ZnSb2S (R3m) by PET-OMAD-S+D3(BJ) (machine-learned potential) → G_H 20.09 GPa, Young's modulus E in the Hill approximation 52.27 GPa, C11 92.05 GPa, C12 30.90 GPa, C13 22.37 GPa, C33 65.51 GPa
Ge3S5Se (Cm) by PET-MAD-S 1.6+D3(BJ) (machine-learned potential) → G_H 23.10 GPa, Young's modulus E in the Hill approximation 59.37 GPa, Poisson's ratio from the Hill-averaged bulk and shear moduli 0.285
K2Li4AsSb (Pmm2) by PET-MAD-S 1.6 (machine-learned potential) → G_H 14.82 GPa, Young's modulus E in the Hill approximation 35.99 GPa, Poisson's ratio from the Hill-averaged bulk and shear moduli 0.214, polycrystalline longitudinal sound velocity 4.034 km/s, aggregate shear-wave velocity V_S 2.433 km/s, Debye temperature Θ_D from the average sound velocity 273.6 K
Cd2HgS2Te (Imm2) by Stillinger-Weber (force field) → G_H 27.39 GPa, Young's modulus E in the Hill approximation 70.42 GPa, Poisson's ratio from the Hill-averaged bulk and shear moduli 0.285, polycrystalline longitudinal sound velocity 3.835 km/s, aggregate shear-wave velocity V_S 2.102 km/s, Debye temperature Θ_D from the average sound velocity 231.0 K
RbAgSe (P4/nmm) by GGA-PBEsol → G_H 12.75 GPa, Young's modulus E in the Hill approximation 33.01 GPa, C11 52.49 GPa, C12 9.81 GPa, C13 19.54 GPa
La2Au (Fm-3m) by SevenNet-0 (machine-learned potential) → G_H 6.82 GPa, Young's modulus E in the Hill approximation 19.47 GPa, C11 64.19 GPa, C12 34.85 GPa, C44 3.85 GPa, Poisson's ratio from the Hill-averaged bulk and shear moduli 0.427
TiWIrAl3 (Amm2) by SevenNet-0 (machine-learned potential) → G_H 26.77 GPa, Young's modulus E in the Hill approximation 75.68 GPa, Poisson's ratio from the Hill-averaged bulk and shear moduli 0.414, polycrystalline longitudinal sound velocity 4.460 km/s, aggregate shear-wave velocity V_S 1.710 km/s, Debye temperature Θ_D from the average sound velocity 232.8 K
KGeSb (P6_3mc) by GGA-PBEsol → G_H 17.79 GPa, Young's modulus E in the Hill approximation 44.22 GPa, C11 59.52 GPa, C12 18.64 GPa, C13 15.28 GPa
Rh2Ni2AsP (P4mm) by PET-OMat-S (machine-learned potential) → G_H 73.91 GPa, Young's modulus E in the Hill approximation 198.2 GPa, C11 270.6 GPa, C12 165.2 GPa, C13 157.8 GPa, C33 383.6 GPa
MgAuCu2 (I4/mmm) by MACE-MPA-0 (machine-learned potential) → G_H 40.25 GPa, Young's modulus E in the Hill approximation 106.8 GPa, C11 134.1 GPa, C12 89.02 GPa, C13 87.74 GPa, C33 126.9 GPa
Sc4As3Te (Cmmm) by MACE-MPA-0 (machine-learned potential) → G_H 54.44 GPa, Young's modulus E in the Hill approximation 132.2 GPa, Poisson's ratio from the Hill-averaged bulk and shear moduli 0.214, polycrystalline longitudinal sound velocity 5.437 km/s, aggregate shear-wave velocity V_S 3.278 km/s, Debye temperature Θ_D from the average sound velocity 386.2 K
MgPbSn4Se5S (Pm) by GGA-PBEsol → G_H 24.16 GPa, Young's modulus E in the Hill approximation 61.73 GPa, maximum phonon frequency at Γ (simulation cell) 217.5 1/cm, Poisson's ratio from the Hill-averaged bulk and shear moduli 0.277, polycrystalline longitudinal sound velocity 3.575 km/s, aggregate shear-wave velocity V_S 1.985 km/s
Ta4GaC2P (P-6m2) by MACE-MPA-0 (machine-learned potential) → G_H 125.6 GPa, Young's modulus E in the Hill approximation 318.0 GPa, C11 399.6 GPa, C12 140.8 GPa, C13 167.5 GPa, C33 299.3 GPa
Hg3ZnSTe3 (Amm2) by Stillinger-Weber (force field) → G_H 14.90 GPa, Young's modulus E in the Hill approximation 40.57 GPa, maximum phonon frequency at Γ (simulation cell) 383.7 1/cm, Poisson's ratio from the Hill-averaged bulk and shear moduli 0.361, polycrystalline longitudinal sound velocity 3.012 km/s, aggregate shear-wave velocity V_S 1.403 km/s
LaSeCl (Pmmn) by SevenNet-l3i5+D3(BJ) (machine-learned potential) (remark: doubtful: it relaxed to a cell whose proportions differ from the given one's by over 8%) → G_H 9.99 GPa, Young's modulus E in the Hill approximation 28.09 GPa, Poisson's ratio from the Hill-averaged bulk and shear moduli 0.406
Ti2Nb5 (R-3m) by MACE-MPA-0 (machine-learned potential) → G_H 17.67 GPa, Young's modulus E in the Hill approximation 50.87 GPa, C11 159.2 GPa, C12 129.6 GPa, C13 131.0 GPa, C33 158.4 GPa